Simulation summary

Li2CuMn3O8 in C2/m was studied in r2SCAN+U, where its largest atomic magnetic moment equals 2.68 Bohr magnetons, its spontaneous magnetization equals 0.67 T and its ferromagnetic stabilization energy relative to the lowest competing magnetic order equals -15 meV per magnetic atom.
tetragonal CrBaSi2O6 in I4/mmm was studied in r2SCAN+rVV10, where its mean atomic volume equals 14 A^3/atom.